Crystal, Symmetry, Case, Theory, Remark, Result
HfZrN2 (hafnium zirconium nitride), P-6m2, -1% isotropic strain within the (0001) plane, PBE, -, density of states within about 0.2 eV of the Fermi energy 0.268 states/eV per atom
WReS3Te, P3m1, -, rev-vdW-DF2, -, density of states within about 0.2 eV of the Fermi energy 0.365 states/eV per atom
GeScSbTe4, R3m, -, rev-vdW-DF2, doubtful, density of states within about 0.2 eV of the Fermi energy 0.075 states/eV per atom
ThCr2B6 (thorium chromium boride), Immm, -1% strain applied along the [001] axis, PBEsol, -, density of states within about 0.2 eV of the Fermi energy 0.348 states/eV per atom; strain energy E_s 1.526 meV/atom; uniaxial stress σ (positive in tension) -5.308 GPa
FeIr6Pt, P4/mmm, -, PBEsol, -, density of states within about 0.2 eV of the Fermi energy 1.251 states/eV per atom; degree of spin polarisation around E_F 21.29 %; largest local spin magnetic moment μ_spin 2.406 μB
WO2, P42/mnm, on the lattice of GeO2, LDA, -, density of states within about 0.2 eV of the Fermi energy 0.532 states/eV per atom
MoSeTe, -, sheet, WC, doubtful, density of states within about 0.2 eV of the Fermi energy 0.220 states/eV per atom
Hf4TiN5, R-3m, -, PBE, -, density of states within about 0.2 eV of the Fermi energy 0.327 states/eV per atom
Ni3Au3Sn2 intermetallic, Pm, -, PBEsol, -, density of states within about 0.2 eV of the Fermi energy 0.507 states/eV per atom
η2-AlCu, -, +2.4% isotropic strain within the (100) plane, r2SCAN, -, density of states within about 0.2 eV of the Fermi energy 0.207 states/eV per atom
MnSTe, P-6m2, on the lattice of ReSTe, rev-vdW-DF2, -, density of states within about 0.2 eV of the Fermi energy 0.720 states/eV per atom; degree of spin polarisation around E_F 21.89 %; largest local spin magnetic moment μ_spin 2.077 μB
Cd3In, Pm-3m, -, r2SCAN, -, density of states within about 0.2 eV of the Fermi energy 0.315 states/eV per atom; average Fermi velocity 14.24 10⁵ m/s; elastic modulus C11 80.60 GPa; elastic modulus C12 35.22 GPa; elastic modulus C44 -1.41 GPa
Cu2Zn3O5 (copper zinc oxide), Imm2, -, PBE, -, density of states within about 0.2 eV of the Fermi energy 0.482 states/eV per atom; degree of spin polarisation around E_F -65.05 %; largest local spin magnetic moment μ_spin 0.558 μB
LiAg7 intermetallic, Fm-3m, shear strain of +4.5% between the [001] and [110] directions, PBE+rVV10L, "doubtful: the k-mesh, or the interpolation on it, may be too coarse", density of states within about 0.2 eV of the Fermi energy 0.291 states/eV per atom
ThHg2, P63/mmc, -1.2% biaxial strain in the (10-10) plane, r2SCAN, -, density of states within about 0.2 eV of the Fermi energy 0.319 states/eV per atom; strain energy E_s 3.033 meV/atom; mean biaxial stress (tension positive) -1.513 GPa
IrPtO4 (iridium platinum oxide), Cmmm, "under uniaxial strain of +2% in the [100] direction, other dimensions fixed", PBE, -, density of states within about 0.2 eV of the Fermi energy 0.743 states/eV per atom; strain energy E_s 5.392 meV/atom; uniaxial stress σ (positive in tension) 7.765 GPa